Calculated properties

When Ti8Ir2Ga (space group #12) is calculated with HISS, the computed electronic band gap is 0.00 eV.